Simulation summary

Pb4 S1 Se2 Te1 (space group No. 12), biaxial ε∥ = -1.5%, (001) plane | r2SCAN | longest distance from S to its first shell of neighbours: 3.053 Å | strain normal to the (001) plane: 1.200 %
stibnite diantimony trisulfide, biaxial ε∥ = +0.75%, (100) plane | r2SCAN+D3(BJ) | longest distance from S to its first shell of neighbours: 2.682 Å | strain normal to the (100) plane: -0.597 %
Pb1 S3 (space group No. 11), external pressure of 6 GPa | r2SCAN+rVV10 | longest distance from S to its first shell of neighbours: 2.855 Å | change in volume: -16.37 %
Be1 Cd5 S3 Te3 (space group No. 8), biaxial ε∥ = -2.4%, (001) plane | r2SCAN | longest distance from S to its first shell of neighbours: 2.570 Å | strain normal to the (001) plane: 2.778 %
C4H6N2S2Sn (space group No. 59), external pressure of 1 GPa | HSE06+D3 | longest distance from S to its first shell of neighbours: 1.593 Å | change in volume: -7.444 %
C20H8N2S4 (space group P21), at 3 GPa | rVV10 | longest distance from S to its first shell of neighbours: 1.745 Å | change in volume: -12.02 %
C8H9NOS (space group P-1), at 3 GPa | HSE06+D3 | longest distance from S to its first shell of neighbours: 1.661 Å | change in volume: -15.31 %
As1 S2 Sb2 (space group No. 12), biaxial ε∥ = +0.75%, (001) plane | HSE06+D3 | longest distance from S to its first shell of neighbours: 2.699 Å | strain normal to the (001) plane: -0.489 %
Al2 Cl2 S1 Se1 (space group No. 6), -1.2% uniaxial strain parallel to [010] | HSE06+D3 | longest distance from S to its first shell of neighbours: 2.306 Å | mean transverse strain: 0.238 %
Pd1 S6 Ta2 (space group No. 12), biaxial ε∥ = +3%, (100) plane | r2SCAN+D3(BJ) | longest distance from S to its first shell of neighbours: 2.603 Å | strain normal to the (100) plane: -1.449 %
C14H12O8S4 (space group No. 2), external pressure of 1.5 GPa | r2SCAN+D3(BJ) | longest distance from S to its first shell of neighbours: 1.755 Å | change in volume: -9.149 %
wurtzite-kesterite CZSiS, biaxial ε∥ = -4.5%, (001) plane | HSE06 | longest distance from S to its first shell of neighbours: 2.411 Å | strain normal to the (001) plane: 4.904 %
Mo1 Pt1 S6 V1 (space group No. 8), external pressure of 1 GPa | r2SCAN+rVV10 | longest distance from S to its first shell of neighbours: 2.509 Å | change in volume: -2.077 %
Mo1 S4 Sn1 (space group No. 51), biaxial ε∥ = +0.8%, (010) plane | rev-vdW-DF2 | longest distance from S to its first shell of neighbours: 2.711 Å | strain normal to the (010) plane: -0.372 %
Ge4 S2 Se1 Sn4 Te5 (space group No. 10), biaxial ε∥ = -1.5%, (001) plane | r2SCAN | longest distance from S to its first shell of neighbours: 2.798 Å | strain normal to the (001) plane: 1.343 %
Ag2 S1 Se5 Ta2 (space group No. 8), +2% uniaxial strain parallel to [010] | r2SCAN | longest distance from S to its first shell of neighbours: 2.690 Å | mean transverse strain: -0.420 %